According to PBE0@PBE, Pb2AlNbO6 [P4/mmm] (+1.2% biaxial strain in the (110) plane) has a calculated smallest direct gap of 3.104 eV.
According to PET-OMat-S (machine-learned potential), NbTaSi2 [#47] (remark: without LO-TO splitting) has a highest zone-center phonon of 383 cm-1.
According to PET-OMat-S (machine-learned potential), MgHfOs2C4 [#99] has a shear modulus (Hill average) of 52.20 GPa, a Young's modulus (Hill average) of 144.8 GPa, an elastic constant C11 of 286.7 GPa, an elastic constant C12 of 154.2 GPa, an elastic constant C13 of 182.9 GPa and an elastic constant C33 of 302.8 GPa.
At the BLYP level, K2Te3 (potassium tritelluride) [#62] (strained +3.6% in shear between [010] and [001]) shows a calculated band gap of 0.76 eV.
According to PBE, Pb2GeSe3 [#164] has a volume of 27.4 Å³/atom.
At the LDA level, ScAg2Cd [Fm-3m] (remark: doubtful: it includes the strain energy of another functional's geometry) shows a formation energy of -0.28 eV/atom.
At the PET-OMat-S (machine-learned potential) level, Au2In [#194] shows a volume of 19.8 Å³/atom.
At the PET-OMAD-S (machine-learned potential) level, HfSiC2 [R3m] shows a shear modulus (Hill average) of 54.58 GPa, a Young's modulus (Hill average) of 147.5 GPa, an elastic constant C11 of 285.1 GPa, an elastic constant C12 of 94.35 GPa, an elastic constant C13 of 100.4 GPa and an elastic constant C33 of 334.7 GPa.